Compound	System	Method	Remark	Result
the gas-phase dissociative ionization e⁻ + GaMe2(OEt) → GaMe(OEt)⁺ + CH3 + 2 e⁻	-	B2GP-PLYP-D3(BJ)//ωB97X-D3(BJ)	not checked against measurements	thermochemical threshold energy at 0 K 9.51 eV
a-InGaZnO4	O atom (of a hydroxyl; neighbours Ga at 1.98 Å (which has 5 O), In at 2.21 Å (5 O), In at 2.54 Å (6 O); H at 0.975 Å; 0.98 Å from the defect) at interstitial H (charge +1; as a hydroxyl; nearest metals Ga at 2.5 Å, In at 2.7 Å, In at 2.8 Å, Ga at 3.1 Å and In at 3.1 Å)	LAK with a full core hole on r2SCAN geometries	such values missed their lab check; a learned potential made the glass	shift of the onset of the O K-edge absorption (relative to the same atom without the defect) 2.07 eV; shift of the centroid of the O K-edge absorption (relative to the same atom without the defect) 0.78 eV
amorphous Ta48Al12C40 (a-Ta48Al12C40)	quenched from the melt	r2SCAN on PBEsol geometries	some light atoms bonded to each other; one sample is partly crystalline; a learned potential made the glass	density of states at the Fermi level 0.33 states/(eV atom)
bare Co(0001)	F atom (in F4S; bonded to S; F-S 1.55 Å; one of 2 alike) of reacted SF6 (split into F4S (on Co) and 2 × F (on Co)), coverage 1.19 per nm²	r2SCAN+rVV10	other products may be lower	height above the adsorbate-free surface's top heavy atom 4.1 Å
low quartz (SiO2)	complex of an O self-interstitial and an O self-interstitial, charge +1, spin 1/2, about C2 symmetry, nucleus: Si with 4 O at 1.59 to 1.64 Å, 2.82 Å from the atom with the most spin, mean of 2 alike	r2SCAN on HSE06 geometries	the isotropic part lacks core polarization	isotropic ²⁹Si hyperfine coupling a -1.66 MHz; axial ²⁹Si hyperfine coupling b (A∥ = a + 2b) -0.62 MHz
one Sr atom on free-standing graphene with a 21.8° tilt boundary of pentagons and heptagons	-	rev-vdW-DF2 on r2SCAN+rVV10 geometries	not checked against measurements	barrier to pass through the sheet from where it lands 11.04 eV
bare copper(111)	tricarbonyl(trimethylenemethane)ruthenium adsorbed on a full inhibitor layer of butanethiol (bound by BuSH → C4H9S* + ½ H2; 6.1 per nm²), less one molecule per cell,, lateral cell area 1.48 nm², under 10 Pa of gas	transition-state theory on rev-vdW-DF2//r2SCAN+rVV10	not checked against measurements; with estimated vibrations	log10 of the equilibrium fractional coverage by the intact molecule, ignoring reactions (250 °C) -9.8
adsorbed cyclo-CH(CH2CH3)CH2CH2CH2CH2 on the (10-15) surface of ruthenium	-	optB88-vdW//rev-vdW-DF2	the same calculation in rev-vdW-DF2 missed its lab check	adsorption energy (negative if bound) -1.11 eV; formation energy (against CH4(g) and H2(g)) 3.55 eV
Th at the coincidence interface of Ir(111) with Ti-terminated TiN(111)	one solute atom per 1.02 nm², matched at 16:13 surface cells, rotated by 13.9°, TiN strained by 0.8% and 0.8%	RPBE	the same calculation in r2SCAN missed its lab check; an idealized interface, with no sites tried inside the TiN; the conductor would break within itself first	Rice-Wang change in the work of separation per solute atom (negative if embrittling) (solute on the Ir fracture surface) -3.24 eV
amorphous oxide with a metal composition of In:Ga:Zn = 1:3:6	Zn atom (bonded to 4 O; to 5 O without the defect; 2.39 Å from the defect) at an O vacancy (charge +2; the missing O was bonded to 1 Ga and 3 Zn; nearest metals Zn at 2.1 Å, Zn at 2.4 Å, Ga at 2.5 Å, Ga at 2.9 Å and Zn at 3.2 Å)	r2SCAN	such values missed their lab check; a learned potential made the glass; the structure isn't a minimum in HSE06; includes a lasting rearrangement of the glass	quadrupole coupling C_Q of ⁶⁷Zn 10.0 MHz; field-gradient asymmetry η 0.89
gas-phase electron–ZrHF3 collision process yielding the ZrF3⁺ fragment ion, a neutral H atom and 2 free electrons	-	CCSD(T)//ωB97X-D3(BJ)	not checked against measurements	thermochemical threshold energy at 0 K 11.09 eV
gas-phase dissociative electron attachment e⁻ + SnH2(NHMe2) → SnH2⁻ + HNMe2	-	CCSD(T)//ωB97X-D3(BJ)	not checked against measurements	thermochemical threshold energy at 0 K -0.10 eV
gas-phase oxidative addition Ru(acac)2(CO) + HCl → RuH(acac)2Cl(CO)	acac: acetylacetonate	transition-state theory with Eckart tunneling on PBE0-D3(BJ)//ωB97X-D3(BJ)	the same calculation in ωB97M-V missed its lab check on rates; may be far slower at low pressure	log10 of the rate constant in cm³ molecule⁻¹ s⁻¹ (100 °C, high-pressure limit) -20.7; log10 of the rate constant in cm³ molecule⁻¹ s⁻¹ (200 °C, high-pressure limit) -19.2; log10 of the rate constant in cm³ molecule⁻¹ s⁻¹ (300 °C, high-pressure limit) -18.1; log10 of the rate constant in cm³ molecule⁻¹ s⁻¹ (400 °C, high-pressure limit) -17.4
an interstitial O2 molecule in amorphous In-Ga-Zn oxide (In:Ga:Zn = 1:3:2)	charge -2, as a peroxide ion, with O bonded to Zn at 1.99 Å, Ga at 2.09 Å, Ga at 2.29 Å, and O bonded to Zn at 2.11 Å, Ga at 2.12 Å, In at 2.34 Å	r2SCAN	a learned potential made the glass	O-O bond length 1.471 Å; highest harmonic wavenumber of the defect's atoms, with the host held 892 cm-1; mean Bader charge of that O -0.72 e
Si2H6 adsorbate on a bare m-HfO2(-111) slab	undissociated, 0.76 molecules/nm²	r2SCAN+rVV10	at best metastable, as a reacted form is lower in r2SCAN+rVV10	vacuum level shift on adsorption 0.20 eV
isolated system of one neutral vanadium atom and one neutral technetium atom	lowest electronic state found, unrestricted calculation	scalar-relativistic r2SCAN	-	net number of unpaired spins (0.8 Å apart) 0.00; net number of unpaired spins (0.9 Å apart) 0.00; net number of unpaired spins (1 Å apart) 0.00; net number of unpaired spins (1.1 Å apart) 0.00; net number of unpaired spins (1.2 Å apart) 0.00; net number of unpaired spins (1.5 Å apart) 0.00
anatase TiO2	Au atom occupying a Ti lattice site	DD-RSH-CAM	a charge may not be stable	zero phonon line (electron capture at charge +1) 2.35 eV; relaxation energy (electron capture at charge +1) 1.16 eV; mean phonon energy (electron capture at charge +1) 85 meV; lower bound on the Huang Rhys factor (electron capture at charge +1) 13.7; classical barrier to nonradiative capture (electron capture at charge +1) 0.31 eV; emission peak if radiative (electron capture at charge +1) 1.19 eV
near-interface Ge dangling bond with three O back-bonds at GeO2/Ge(001)	3.7 Å into the amorphous GeO2 from interface 2, total charge 0, reaction: Ge-H + H2O → Ge-OH + H2	HSE06	one path at one site in one model; not checked against measurements	energy of the initial state relative to the neutral passivated site alone and H2O in the gas -0.41 eV; energy of the transition state relative to the neutral passivated site alone and H2O in the gas 1.96 eV
Si2H6* decomposition to 2 SiH3* over Si-terminated IrSi(011) in the b < a < c axis convention	-	r2SCAN+rVV10//rev-vdW-DF2	the same calculation in rev-vdW-DF2 missed its lab check; it probably has a faster way to split; only an estimate, as no saddle converged; further bonds break past the saddle	activation barrier from the adsorbed reactant 0.51 eV; energy of the transition state relative to the gas-phase reactant -0.02 eV
silicon dangling bond back-bonded to three oxygen atoms near the interface of SiO2 with Si0.5Ge0.5(001) coherently strained to Si	3.6 Å into the amorphous SiO2 from interface 2, total charge 0, reaction: Si• + HCl → Si-Cl + H	HSE06	one path at one site in one model; an end point may not be fully relaxed; not checked against measurements	forward barrier 0.40 eV; reverse barrier 0.78 eV; reaction energy (final less initial state) -0.38 eV
the gas-phase reaction TeH(OtBu) → TeH + OtBu	-	PBE0-D3(BJ)	-	Te-O distance to the leaving ligand in the reactant 1.958 Å; total Wiberg-Mayer bond order to the leaving ligand 0.82; relaxed force constant of the bond that breaks 308 N/m; Bader charge on the leaving ligand in the reactant -0.54 e; electronic dissociation energy to unrelaxed fragments 235 kJ/mol
monoclinic ZrO2	complex of a Si atom occupying a Zr lattice site and an O self-interstitial, charge 0, atom: Si with 5 O at 1.66 to 1.80 Å, part of the defect	r2SCAN ΔSCF	such values missed their lab check; the frozen core may make Si's shifts 10 to 20% too large	core-level Si 2p binding-energy shift (relative to Si on Zr's site at charge 0) 0.05 eV; initial-state part of the Si 2p shift (relative to Si on Zr's site at charge 0) 0.22 eV; final-state (screening) part of the Si 2p shift (relative to Si on Zr's site at charge 0) -0.17 eV
zinc- and tantalum-codoped wurtzite AlN, with 16.7% and 8.33% of cation sites occupied, respectively	cell and ions relaxed to zero stress, single Al36Zn8Ta4N48 SQS cell	PBEsol	the same calculation in r2SCAN+rVV10 missed its lab check	electromechanical coupling kt² 8.0 %
gaseous MoCl3(NCMe)2	name: bis(acetonitrile)trichloromolybdenum	binary-encounter-Bethe (BEB) theory on Hartree-Fock orbitals with an ωB97M-V threshold	not checked against measurements; Hartree-Fock's electronic state may differ from DFT's	total electron-impact ionization cross section at 8 eV 0.186 Å²; total electron-impact ionization cross section at 10 eV 0.486 Å²; total electron-impact ionization cross section at 12 eV 1.64 Å²; total electron-impact ionization cross section at 15 eV 4.98 Å²; total electron-impact ionization cross section at 20 eV 10.8 Å²; total electron-impact ionization cross section at 30 eV 19.1 Å²